Calculated properties

When ZnAlF5 in C2/c is calculated with DFT-r2SCAN, the electron effective mass along a direction 3° from [001] is 0.55 m_0, the electron effective mass at 3° from the normal to the bc plane is 0.58 m_0 and the electron effective mass me* along the b direction is 0.59 m_0. When RaBPO5 in P3_221 is calculated with DFT-r2SCAN, the electron effective mass in the ab plane is 0.44 m_0 and the effective electron mass in the c direction is 0.45 m_0.